Simulation summary

| crystal | space group | functional | remark | result |
|---|---|---|---|---|
| CsAlSeS | Ama2, #40 | r2SCAN+D4 | doubtful | harmonic mean of the directional hole effective masses 2.951 m_0 |
| NaAgSe | Cmme, #67 | PBEsol | - | harmonic mean of the directional hole effective masses 1.016 m_0 |
| TiRhBi | F-43m, #216 | WC | - | harmonic mean of the directional hole effective masses 0.607 m_0 |
| AgCdScSe3 | Cm | PBEsol | doubtful | harmonic mean of the directional hole effective masses 0.514 m_0 |
| MgZn5Se6 | P3m1 | AM05 | - | harmonic mean of the directional hole effective masses 0.303 m_0 |
| GaBrI2 | C2/m, #12 | OFR2 | doubtful | harmonic mean of the directional hole effective masses 1.868 m_0 |
| Sc2MoN4 | Fddd, #70 | r2SCAN+SOC | - | harmonic mean of the directional hole effective masses 0.913 m_0 |
| Li4S3OH4 | Pm, #6 | PBEsol | - | harmonic mean of the directional hole effective masses 0.866 m_0; highest Gamma-point phonon wavenumber of the calculated cell 3583 1/cm |
| PbP2Te4 | R-3m, #166 | r2SCAN+rVV10 | doubtful | harmonic mean of the directional hole effective masses 0.294 m_0 |
| BaLaNaS3 | Cmcm, #63 | AM05 | - | harmonic mean of the directional hole effective masses 1.413 m_0 |
| RbBaHgAs | F-43m | TASK | - | harmonic mean of the directional hole effective masses 0.416 m_0 |
| Lu2NSeF | C2/m, #12 | PBEsol | - | harmonic mean of the directional hole effective masses 0.550 m_0; shear modulus (VRH average) 42.54 GPa; Young's modulus E in the Hill approximation 108.7 GPa; highest Gamma-point phonon wavenumber of the calculated cell 628.7 1/cm; Poisson's ratio (Voigt–Reuss–Hill average) 0.277; polycrystalline longitudinal sound velocity 3.912 km/s |
| ZnNi5V4O16 | C2/m, #12 | PBEsol | doubtful | harmonic mean of the directional hole effective masses 1.923 m_0 |
| FrMgI3 | P63/mmc, #194 | OFR2 | - | harmonic mean of the directional hole effective masses 0.971 m_0 |
| Zn2SnSiN4 | I-4 | LDA | - | harmonic mean of the directional hole effective masses 1.152 m_0; shear modulus (VRH average) 96.75 GPa; Young's modulus E in the Hill approximation 247.3 GPa; elastic constant C11 262.4 GPa; elastic constant C12 141.8 GPa |
| ordered Zn0.75Cd0.25S0.25Se0.25Te0.5 | Cm, #8 | PBEsol | - | harmonic mean of the directional hole effective masses 0.189 m_0; shear modulus (VRH average) 23.02 GPa; Young's modulus E in the Hill approximation 60.73 GPa; highest Gamma-point phonon wavenumber of the calculated cell 284.5 1/cm; ΔH_mix relative to Cd4SSeTe2 (I-42m) and Zn4SSeTe2 (I-42m) 5.444 meV atom⁻¹; Poisson's ratio (Voigt–Reuss–Hill average) 0.319 |